According to rev-vdW-DF2, the reaction Ru(C6H6)(chd)* → Ru(C6H6)* + chd* on Ru(10-11) (chd: 1,3-cyclohexadiene) (remark: this method puts whole depositions too far uphill; an adsorbate's ring lies on the surface, and has nearly left its metal) has a reaction energy for separately adsorbed reactants and products of -3.07 eV.
At the HSE06-D3(BJ)//r2SCAN+rVV10 level, the reaction O-Hf(NMe2)3* + H2O → O-Hf(NMe2)2(OH)* + HNMe2 (co-reactant's ligand exchange; following O-H* + Hf(NMe2)4 → O-Hf(NMe2)3* + HNMe2; the grafted Hf is bonded to one O and one OH of the surface) on amorphous Ta2O5 with an areal OH density of 4.7 groups/nm² (slab model with a 1.27 nm² lateral cell) (remark: not checked against measurements; one patch of a glass that a learned potential made; other bonds change too; the starting surface has a lower form) shows an energy change on going from the separated reactants to the separated products of -1.21 eV, an energy change from separated reactants to products still adsorbed on the surface of -1.65 eV and an energy required to desorb the gaseous product of 0.45 eV.
At the rev-vdW-DF2 level, the reaction Mo((CH3)3CN)2(N(CH3)2)2* → Mo((CH3)3CN)2(CH3NCH2)(N(CH3)2)* + H* on Mo(110) precovered with 14.3 Si per nm² (1.75 nm² cell) (remark: this method puts whole depositions too far uphill; an adsorbed state may be short-lived; the surface itself rearranges) shows a reaction energy for separately adsorbed reactants and products of -0.36 eV.
At the optB88-vdW//rev-vdW-DF2 level, the reaction Ru(Me-amd)2(CO)2* + H* → Ru(Me-amd)(CO)2* + HMe-amd* on Al/Ru-terminated RuAl(110) (HMe-amd: N,N'-dimethylacetamidine, Me-amd: N,N'-dimethylacetamidinate) (remark: this method puts whole depositions too far uphill) shows a reaction energy for separately adsorbed reactants and products of -0.33 eV.
At the r2SCAN+rVV10//rev-vdW-DF2 level, the surface step SiH4* + F* → SiH3* + HF* on Si-terminated tetragonal MoSi2(112) with 16.9 F per nm² already adsorbed (slab area 1.24 × 10⁻¹⁴ cm² per cell) (remark: not checked against measurements; the surface itself rearranges; the layer rearranges into a higher form than its reference, and a lower one may exist; the layer has a lower arrangement that the search missed; may include a further rebuilding of the surface) shows a reaction energy for separately adsorbed reactants and products of 1.07 eV.
At the rev-vdW-DF2 level, SiHF2* → SiF2* + H* on Si-terminated ZrSi2(021) (c < a < b) (remark: not checked against measurements) shows a reaction energy for separately adsorbed reactants and products of -0.37 eV.
At the RPBE//rev-vdW-DF2 level, the reaction Ni(EtCp)2* + H* → Ni(EtCp)* + EtCpH* on Ni(111) (EtCpH: 1-ethylcyclopentadiene) (remark: this method puts whole depositions too far uphill) shows a reaction energy for separately adsorbed reactants and products of -0.79 eV.
According to rev-vdW-DF2, the reaction CH2CCHC(CH2)O* → CH2C(O)CHCCH* + H* on Al-terminated NiAl(100) (remark: not checked against measurements) has a reaction energy for separately adsorbed reactants and products of -0.32 eV.
According to optB88-vdW//rev-vdW-DF2, the reaction SiH3CH3* → SiH2CH3* + H* on Ru/Si-terminated CsCl-type RuSi(110) with 6.2 CO per nm² preadsorbed (slab area 0.97 × 10⁻¹⁴ cm² per cell) (remark: not checked against measurements; it may split as it lands) has a reaction energy for separately adsorbed reactants and products of -0.27 eV.
According to RPBE//r2SCAN+rVV10, the etch step (*NH)(*O)Si(OH)2 + H2O(g) + H2O(g) → (*NH)Si(OH)3 + *OH + H2O(g) (H2O breaking the Si-O back bond, with a second H2O as the proton's relay; once the site has reacted with 1 H2O) on Si2N2O (amorphous, surface groups per nm²: 1.7 NH2, 3.4 OH, 3.4 NH) (Si site with initial Si-O bond lengths of 1.62, 1.63 and 1.66 Å and Si-N of 1.71 Å, cleavage of the 1.66 Å bond, 1.18 nm² surface cell) (remark: not checked against measurements; its edge-sharing tetrahedra may be unusually reactive; one patch of a glass that a learned potential made; one site of one small amorphous model; the surface is metastable, as it has a lower form) has a ΣE(isolated products) − ΣE(isolated reactants) of 0.55 eV and a relative energy of the adsorbed product state (separated reactants = 0) of 0.37 eV.
At the r2SCAN+rVV10 level, the etch step (*Ge)2(*GeCl)GeCl + F(g) → (*Ge)2GeClF + *GeCl• (F• breaking the Ge-Ge dimer bond) on (2×1) Ge(100) with Cl on every dimer atom, one each (periodic surface cell, 1.28 nm² in area) (remark: not checked against measurements) shows an E(product) − E(separated reactants) of -3.04 eV and an energy change of reaction from isolated reactants to product, best site found of -3.31 eV.
At the r2SCAN+rVV10//rev-vdW-DF2 level, the reaction Pt(CH3)2(cod)* + H* → Pt(CH3)(cod)* + CH4* on Pt(111) (cod: 1,5-cyclooctadiene) (remark: this method puts whole depositions too far uphill) shows a reaction energy for separately adsorbed reactants and products of -0.34 eV.
At the rev-vdW-DF2//r2SCAN+rVV10 level, the etch step (*O)2Si(OH)2 + HF(g) + NH3(g) → (*O)2SiF(OH) + H2O(g) + NH3(g) (HF replacing OH, with NH3 as the proton's relay) on amorphous SiO2 surface bearing 4.1 OH per square nanometre (1.45 nm² cell, Si site starting with 1.60, 1.63, 1.64 and 1.64 Å bonds to O) (remark: not checked against measurements; one patch of a glass that a learned potential made; one site of one small amorphous model; the surface is metastable, as it has a lower form) shows an energy change of reaction, separated reactants to products after desorption of -0.20 eV, a reaction energy from the separated reactants to the separated products, at the best site found of -0.27 eV, a reaction energy with products still adsorbed, relative to the separated reactants of -1.00 eV and an energy required to desorb both product molecules into the gas phase of 0.81 eV.
At the rev-vdW-DF2 level, the reaction Al(CH2CHCH2)(N(CH3)2)2* → Al(CH2CHCH2)(N(CH3)2)* + N(CH3)2* on Al-terminated Ni2Al3(10-11) (remark: this method puts whole depositions too far uphill) shows a reaction energy for separately adsorbed reactants and products of -0.62 eV.
At the rev-vdW-DF2//r2SCAN+rVV10 level, the etch step *GaBr2 + HBr(g) → *GaBr2-Br + H (on 1 O) (HBr splitting its H-Br bond; once the site has reacted with 2 HBr) on clean β-Ga2O3(010) surface (simulation box with 1.37 nm² in-plane area) (remark: not checked against measurements; other bonds change too; the surface is metastable, as it has a lower form) shows an E(product) − E(separated reactants) of -1.78 eV.
According to rev-vdW-DF2, the reaction Ti(N(CH3)2)2Cl2* → Ti(CH3NCH2)(N(CH3)2)Cl2* + H* on Si/Ti-terminated C54-TiSi2(131) (axes a < b < c) (remark: this method puts whole depositions too far uphill) has a reaction energy for separately adsorbed reactants and products of -0.11 eV.
At the r2SCAN+rVV10//rev-vdW-DF2 level, the reaction cyclo[CH(O)CHCH2CH2CHCH]* + O* → cyclo[CH(O)CHCHCH2CHCH]* + OH* on Ir(100) (remark: not checked against measurements) shows a reaction energy for separately adsorbed reactants and products of -0.70 eV.
According to PBE0-D3(BJ) on r2SCAN+rVV10 geometries, the reaction Si-Si + H2S → Si-SH + H-Si of one molecule with one Si-Si bond in amorphous Si40C44H60 (SiC:H, [H] = 42 at.%) (for one 2.47 Å bond taken as typical, between an attacked Si with 3 C and 1 Si nearest neighbours and a leaving Si with 3 C and 1 Si at 101°, 110° and 119° to the bond) (remark: the same calculation in r2SCAN+rVV10 missed its lab check on reaction energies; the glass is a bond-switching model) has an energy change on reaction, starting from the free gas and the gas-free glass (negative when favoured) of 0.17 eV.
According to optB88-vdW//rev-vdW-DF2, the formation of CH2OH* and H* from CH3OH* on the Rh(211) slab with EtCp preadsorbed at a surface density of 1.7 nm⁻² (slab area 1.78 × 10⁻¹⁴ cm² per cell) (remark: not checked against measurements) has a reaction energy for separately adsorbed reactants and products of -0.18 eV.
At the optB88-vdW//rev-vdW-DF2 level, the step Al(CH3)I2* → AlI2* + CH3* on the (001) surface of η2-CuAl (b < c < a) with Al/Cu termination (remark: this method puts whole depositions too far uphill) shows a reaction energy for separately adsorbed reactants and products of 0.18 eV.
According to RPBE//rev-vdW-DF2, CH3CH2CH2* dissociation to CH3CH2CH* + H* on the Ti5Si3(0001) surface exposing both Si and Ti (remark: not checked against measurements; the program warned about an electronic state) has a reaction energy for separately adsorbed reactants and products of -0.57 eV.
According to r2SCAN+rVV10//rev-vdW-DF2, the reaction cod* → cyclo[CH2CH2CHCHCH2CHCHCH]* + H* on Al/Cu-terminated θ-CuAl2(101) (cod: 1,5-cyclooctadiene) (remark: not checked against measurements) has a reaction energy for separately adsorbed reactants and products of -0.22 eV.
According to ωB97M-V//r2SCAN+rVV10, the ligand transfer F* + B(NMe2)3 → NMe2* + BF(NMe2)2, which hands NMe2 to a top La atom (originally bonded to 9 F) on LaF3 (0001) (periodic surface cell, 1.33 nm² in area) (remark: not checked against measurements; other bonds change too) has an energy change of reaction, separated reactants to products after desorption of 1.20 eV, a reaction energy with products still adsorbed, relative to the separated reactants of 0.71 eV and an E_des(product) of 0.49 eV.
According to RPBE//rev-vdW-DF2, the reaction Si2H6* → 2 SiH3* on Si-terminated tetragonal WSi2(112) precovered with 4.0 N(CH3)2 per nm² (slab area 1.24 × 10⁻¹⁴ cm² per cell) (remark: not checked against measurements) has a reaction energy for separately adsorbed reactants and products of 0.41 eV.
At the rev-vdW-DF2//r2SCAN+rVV10 level, the etch step *Al + *OH + HCl(g) + H2O(g) → *Al-Cl + H2O(g) + H2O(g) (HCl turning OH into H2O, with H2O as the proton's relay) on hydroxylated α-Al2O3(1-102) (4.1 nm⁻² terminal OH, 4.1 nm⁻² bridging OH) (simulation box with 1.22 nm² in-plane area) (remark: not checked against measurements; the path is probably at a poor site) shows a ΣE(isolated products) − ΣE(isolated reactants) of 0.01 eV and a relative energy of the adsorbed product state (separated reactants = 0) of -2.03 eV.
According to r2SCAN+rVV10, the reaction Hf-O + NH3 → Hf-NH2 + H-O of one molecule with one Hf-O bond in glassy La2Hf2O7 (at one 1.99 Å bond picked for a low product, with the attacked Hf bonded to 5 O, and the leaving O to 2 Hf and 2 La at angles of 95°, 124° and 127° to the bond) (remark: this method missed its lab check on reaction energies; a learned potential made the glass; other bonds change too; the search is unsure in glasses with a metal; the attacked bond doesn't fully break) has an energy change on reaction, starting from the free gas and the gas-free glass (negative when favoured) of -0.03 eV.
According to optB88-vdW//rev-vdW-DF2, the reaction RhF3* → RhF2* + F* on Al/Rh-terminated RhAl(110) precovered with 3.0 Cl per nm² (1.01 nm² cell) (remark: this method puts whole depositions too far uphill) has a reaction energy for separately adsorbed reactants and products of -0.28 eV.
At the optB88-vdW//rev-vdW-DF2 level, the reaction SiBrI3* → SiBrI2* + I* on Si-terminated Mo5Si3(110) (remark: not checked against measurements) shows a reaction energy for separately adsorbed reactants and products of -0.54 eV.
According to r2SCAN+rVV10, the reaction O-H* + O-Zr(C5H5)(NMe2)2* → (O)2Zr(C5H5)(NMe2)* + HNMe2 (later ligand exchange; following O-H* + ZrCp(NMe2)3 → O-Zr(C5H5)(NMe2)2* + HNMe2; the grafted Zr is bonded to two O of the surface) on hydroxylated m-HfO2(-111) (2.3 terminal OH nm⁻², 2.3 bridging OH nm⁻²) (slab model with a 1.31 nm² lateral cell) (remark: not checked against measurements) has a ΔE_rxn (separated products) of 1.45 eV, a reaction energy to separated products at the most favourable site found of 0.97 eV, a reaction energy to the adsorbed products, before desorption of 0.82 eV and an energy required to desorb the gaseous product of 0.63 eV.
According to optB88-vdW//rev-vdW-DF2, the reaction CHCHCHCHCCH* → CHCCHCHCCH* + H* on W(110) (remark: not checked against measurements) has a reaction energy for separately adsorbed reactants and products of -1.13 eV.
At the optB88-vdW//rev-vdW-DF2 level, the reaction Al(C2H5)* → Al* + C2H5* on Al-terminated D023-ZrAl3(110) (remark: this method puts whole depositions too far uphill) shows a reaction energy for separately adsorbed reactants and products of 0.09 eV.
At the r2SCAN+rVV10//rev-vdW-DF2 level, HfH(NH)F* → HfHF* + NH* on Hf/N-terminated HfN(100) (remark: this method puts whole depositions too far uphill) shows a reaction energy for separately adsorbed reactants and products of 1.74 eV.